Simulation summary

ordered Sc0.4In0.2Al0.2Ga0.2N [Cm, No. 8]
functional: DD-r2SCANH
theoretical energy band gap: 3.25 eV

magnesium cadmium zinc oxide (Mg2CdZn3O6) [P3m1, No. 156], biaxially strained by +0.8% in the (10-10) plane
functional: GGA-PBEsol
energy relative to the unstrained structure: 1.154 meV atom⁻¹
average in-plane stress (tensile positive): 2.256 GPa

Zn4SSe3 [P-43m], at 2 GPa
functional: AM05
average volume per atom: 21.7 A^3/atom

zirconium platinum oxide (ZrPt2O6) [P-31m, No. 162]
functional: SCAN
average volume per atom: 11.4 A^3/atom

Ta2Al intermetallic [I4/mmm, No. 139]
functional: r²SCAN
remark: without LO-TO splitting
highest optical phonon frequency at Γ: 308 cm^-1

YZn2Al2 intermetallic [I4/mmm, No. 139]
functional: PET-OMat-S (machine-learned potential)
VRH shear modulus G: 43.84 GPa
polycrystalline Young's modulus (Hill): 111.1 GPa
elastic stiffness c11: 118.8 GPa
elastic stiffness c12: 56.31 GPa
elastic stiffness c13: 60.25 GPa
elastic stiffness c33: 126.1 GPa

Ti2PdAu intermetallic [Fm-3m, No. 225]
functional: DFT-LDA
electronic density of states near the Fermi level (within about 0.2 eV): 1.648 states/eV per atom
⟨vF⟩: 2.688 10⁵ m/s

ordered Cd0.5Zn0.5SnO2 [Pm, No. 6]
functional: DFT-LDA
average electron effective mass: 0.20 m₀